DFT results

r²SCAN on HSE06 geometries predicts that a Na substitutional on Ga in zinc blende AsGa (defect charge -1, electron spin 1/2, point symmetry close to C_3v) has a net spin on all the As atoms of 0.88 electrons, a net spin on all the Ga atoms of 0.06 electrons and a net spin on all the Na atoms of 0.06 electrons.